Simulation summary

[r2SCAN] Ga2CuIr2FeHf2 (P-4m2, No. 115), substitutional Zr impurity at the Hf site (ZrHf), 12.5% Zr: density of states within about 0.4 eV of the Fermi level = 0.470 states/eV per atom, spin polarisation near the Fermi level = 12.55 %, net spin moment of the cell = 3.681 μB, largest spin moment on one atom = 1.507 μB
[PBEsol] Ta4BP (I422, No. 97): density of states within about 0.4 eV of the Fermi level = 0.469 states/eV per atom, energy of mixing from Ta2B and Ta2P in the I4/mcm structure = -21.23 meV/atom
[r2SCAN+SOC] gold (Au): density of states within about 0.4 eV of the Fermi level = 0.286 states/eV per atom
[LDA (VWN)] θ-CuAl2: density of states within about 0.4 eV of the Fermi level = 0.339 states/eV per atom
[r2SCAN] Fe6Co3Ni3Pt2 (Amm2): density of states within about 0.4 eV of the Fermi level = 0.699 states/eV per atom, spin polarisation near the Fermi level = -61.95 %, largest spin moment on one atom = 3.138 μB, energy of mixing from Fe3Co3Pt and Fe3Ni3Pt in the I4mm structure = 15.33 meV/atom
[LDA] In9Y2Ca (P4/mmm, No. 123), substitutional Sn impurity at the In site (SnIn) (site 1 of 4), 1 in 18: density of states within about 0.4 eV of the Fermi level = 0.485 states/eV per atom
[HSE06] Sc2HfZr4Ti (P4/mmm), neutral Ti-on-Sc antisite (next to 4 Ti and 8 Zr), 32-atom cell: density of states within about 0.4 eV of the Fermi level = 1.111 states/eV per atom
[r2SCAN] InCuPd2Sc4 (R-3m, No. 166), neutral Sc antisite on the Cu site (ScCu), 32-atom cell: density of states within about 0.4 eV of the Fermi level = 0.783 states/eV per atom
[rVV10] BiSb2GaTe6 (P1, No. 1), substitutional Se impurity at the Te site (SeTe) (site 2 of 6), 1 in 18 (remark: doubtful: the cells may differ in a second way, such as a distortion that only some of them made, so their differences needn't come from the stated change): density of states within about 0.4 eV of the Fermi level = 0.152 states/eV per atom
[HSE06] NbZrHf2N4 (P-6m2, No. 187), substitutional Pb impurity at the Zr site (PbZr), 1 in 4: density of states within about 0.4 eV of the Fermi level = 0.242 states/eV per atom
[MS-PBEl] Ta3W2Al6 (Cmmm): density of states within about 0.4 eV of the Fermi level = 0.477 states/eV per atom
[r2SCAN] TiNb2WAl12 (Cmm2), neutral Ti-on-Al antisite (next to 8 Al, 2 Ti and 2 W), 48-atom cell: density of states within about 0.4 eV of the Fermi level = 0.243 states/eV per atom